DFT results

Q: What does HSE06 (partly with r2SCAN force constants) + T-matrix and Boltzmann transport give for Sb on Si's site in 3C-SiC [F-43m] (charge +1, no free-carrier scattering, 1e20 defects/cm³) (remark: the same calculation in r2SCAN missed its lab check on dopants that give free carriers; the defect's scattering is probably a little low; may not be converged in the phonon mesh; from a small supercell, whose images affect the defect strongly)?
A: The phonon thermal conductivity at room temperature with defect-induced force-constant changes but no mass difference is 444 W/mK.